Y₃AlN (Pm3̄m, no. 221) by LDA -> highest zone-centre vibration of the computed cell 442.4 cm⁻¹, Poisson's ratio (Hill average) 0.204, longitudinal speed of sound in a polycrystal 6.338 km/s, transverse speed of sound in a polycrystal 3.865 km/s, elastic Debye temperature 464.5 K
BaSrZnAsSb (Pm, no. 6) by HSE06 -> highest zone-centre vibration of the computed cell 254.6 cm⁻¹, energy of mixing from Ba2ZnAsSb and Sr2ZnAsSb in the P21/m structure 3.907 meV/atom
CsK2Co3Se6 (C2/m) by HSE06 -> highest zone-centre vibration of the computed cell 293.9 cm⁻¹, energy of mixing from KCoSe2 and CsCoSe2 in the R-3m structure 10.21 meV/atom
AlGa2P2Sb (Imm2) by PET-OMat-S (machine-learned potential) -> highest zone-centre vibration of the computed cell 395.1 cm⁻¹
KRbPdO₂ (C2/m, no. 12) by r2SCAN -> highest zone-centre vibration of the computed cell 523.7 cm⁻¹, energy of mixing from Rb2PdO2 and K2PdO2 in the Immm structure 6.050 meV/atom
Ba8P4SO (C2/m) by r2SCAN+D3(BJ)-ATM -> highest zone-centre vibration of the computed cell 352.9 cm⁻¹
Au₂AsPO₈ (C2, no. 5) by r2SCAN+D3(BJ)-ATM -> highest zone-centre vibration of the computed cell 1037 cm⁻¹, energy of mixing from AuPO4 and AuAsO4 in the C2/c structure 3.607 meV/atom
SiGeN2O (P21) by r2SCAN -> highest zone-centre vibration of the computed cell 1011 cm⁻¹, energy of mixing from Si2N2O and Ge2N2O in the Cmc21 structure 2.642 meV/atom